First-principles data

1. Li2VSe2 (space group P-4m2, no. 115): DFT-PBEsol volume per atom 21 Å³/atom
2. Ba2SrHfTi2O9 (space group Cmmm, no. 65), ε_biax = +2% in the (001) plane: DFT (r2SCAN) volume per atom 13 Å³/atom
3. VTiO3 (space group Pm-3m), at 4 GPa: DFT-PBEsol lattice parameter a 3.769 Å, density 4.555 g/cc, average nearest-neighbor distance 2.040 Å, mean V-site bond distance (CN = 12) 2.665 Å
4. Co4B3 (space group C2/c): DFT (r2SCAN) average DOS within approximately ±0.4 eV of the Fermi level 0.755 states/eV per atom, spin polarization near EF -53.14 %, max. atomic spin moment ms 1.073 Bohr magnetons
5. Al4HfZrC5 (space group R3m, no. 160), ε_biax = +1% in the (0001) plane: SevenNet-0 (machine-learned potential) volume per atom 12 Å³/atom
6. ferroelectric LiNbO3 (space group R3c), +0.8% uniaxial strain along [0001]: DFT-PBEsol calculated VBM–CBM gap 3.5 eV [experiment: unstrained LiNbO3 (R3c): optical gap 3.8 eV (optical absorption)]
7. ScGaAl2N4 (space group Pm, no. 6), under uniaxial strain of +1.5% in the [010] direction: DFT-PBEsol lattice parameter a 5.078 Å, lattice parameter b 3.270 Å, c-axis length 5.606 Å, density 4.008 g/cc, average nearest-neighbor distance 1.919 Å, shortest Sc–X distance (X in the first shell) 2.026 Å
8. BaPbZr2O6 (space group Pmm2, no. 25), ε_biax = +3% in the (001) plane: PW91 (remark: doubtful) directionally averaged hole effective mass (harmonic mean) 1.624 mₑ
9. IrAu3N (space group Pm-3m, no. 221): DFT-PBE volume per atom 16 Å³/atom
10. HfSnS4 (space group P2/m, no. 10), +3% biaxial strain parallel to (100), zero out-of-plane strain: PBE+D3(BJ) strain-induced change in total energy 17.41 meV atom⁻¹, mean in-plane stress σ∥ (positive = tensile) 4.044 GPa
11. HfZr2TiO8 (space group C222, no. 21): DFT-PBE calculated VBM–CBM gap 3.1 eV
12. indium(II) telluride (InTe), sheet, cell parameters taken from InSe: DFT (r2SCAN) valence band maximum below the vacuum level 5.1 eV
13. FeCoNi (space group P3m1, no. 156), under uniaxial strain of +3% in the [0001] direction: SevenNet-l3i5 (machine-learned potential) strain-induced change in total energy 10.93 meV atom⁻¹, longitudinal stress in uniaxial tension (+) or compression (−) 10.92 GPa
14. MoSeTe (space group P-6m2, no. 187): GW (G0W0@PBE) calculated smallest valence-to-conduction band gap at the same k-point 1.018 eV
15. CoAuCu (space group P3m1, no. 156): optB88-vdW volume per atom 14 Å³/atom
16. barium aluminum tantalate (Ba2AlTaO6) (space group Fm-3m, no. 225): DFT-PBEsol bulk modulus B 175 GPa
17. Sb2SeTe2, sheet, +0.75% in-plane biaxial strain: DFT-PBE (remark: doubtful) valence band maximum below the vacuum level 5.5 eV
18. face-centered cubic iridium, external pressure of 5 GPa: DFT-PBE average DOS within approximately ±0.2 eV of the Fermi level 0.949 states/eV per atom, mean Fermi speed 7.691 10⁵ m/s
19. RuAg3 (space group Cmmm): PET-OMat-S (machine-learned potential) volume per atom 17 Å³/atom
20. TaMo (space group Cmmm, no. 65), +1.2% [100]/[010] shear strain: DFT-PBE lowest Γ-point phonon frequency excluding acoustic modes (imaginary reported as negative) 166.8 1/cm
21. Ti3SiO8 (space group C2/m, no. 12), cell parameters taken from Ge3SiO8: DFT-PBEsol calculated VBM–CBM gap 1.5 eV
22. OsGe (space group P213, no. 198), ε_biax = -0.8% in the (111) plane: PET-OMAD-S+D3(BJ) (machine-learned potential) volume per atom 14 Å³/atom
23. yttrium monochloride (YCl) (space group Pm-3m, no. 221): r2SCAN+rVV10 volume per atom 20 Å³/atom
24. InGa2As3 (space group P63mc, no. 186): PBEsol+D3 calculated VBM–CBM gap 0.0 eV